compound & system & functional & result \\
\hline
rock salt ZnO with Na on 25% of the cation sites and Sc on 25% of the cation sites & stress-free, one quasi-random Zn24Na12Sc12O48 cell & r2SCAN+rVV10 & average QTAIM atomic charge of Zn 1.30 e; average QTAIM atomic charge of Sc 2.06 e; average QTAIM atomic charge of Na 0.85 e; average QTAIM atomic charge of O -1.38 e \\
layered hexagonal (held flat) ZnO with Na on 8.33% of the cation sites and Al on 8.33% of the cation sites & stress-free, one quasi-random Zn40Na4Al4O48 cell & r2SCAN+rVV10 & average QTAIM atomic charge of Zn 1.31 e; average QTAIM atomic charge of Na 0.85 e; average QTAIM atomic charge of Al 2.58 e; average QTAIM atomic charge of O -1.37 e \\